Simulation summary

Hg5Zn2Te7 (space group I-4m2, #119) was studied in SG4, where its ΔH_f equals -0.2 eV per atom.

ZnTeO4 (space group P2/c, #13) was studied in r²SCAN, where its ΔH_f equals -1.3 eV per atom.

Within r²SCAN, Ba4PBiO (space group I4mm) is found to have a ΔH_f of -1.7 eV per atom.

V2MnFeRu4 (space group I4/mmm, #139) was studied in r²SCAN, where its ΔH_f equals -0.2 eV per atom.

Sc2NbVO7 (space group Cm, #8) was studied in TPSS (remark: doubtful: it includes the strain energy of another functional's geometry), where its ΔH_f equals -2.9 eV per atom.

Sr2AlGeP (space group P2_1/m, #11) was studied in LDA (remark: doubtful: it includes the strain energy of another functional's geometry), where its ΔH_f equals -0.8 eV per atom.

Within HSE06, PtIrNi2Al4 (space group Pmm2, #25) (remark: doubtful: it includes the strain energy of another functional's geometry) is found to have a ΔH_f of -0.9 eV per atom.

Cs3NbSeTe3 (space group R3m, #160) was studied in AM05, where its ΔH_f equals -1.0 eV per atom.

Within r²SCAN, LuInTa2O8 (space group Cm, #8) is found to have a ΔH_f of -3.0 eV per atom.

Within LDA, TaNbZn2 (space group P4/mmm, #123) is found to have a ΔH_f of -0.1 eV per atom.

Zr6CN5 (space group P-31m, #162) was studied in vdW-DF-cx (remark: doubtful: it includes the strain energy of another functional's geometry), where its ΔH_f equals -1.9 eV per atom.

MgAgP (space group P4/nmm) was studied in PBEsol, where its ΔH_f equals -0.3 eV per atom.